| Formula | Space group | Method | ωp,intra [eV] |
|---|---|---|---|
| Ba2Bi3 | Immm | r²SCAN+rVV10, from the optical spectrum | 3.72 |
| K3Cu4S4 | C2/m | r²SCAN+rVV10, from the optical spectrum | 2.00 |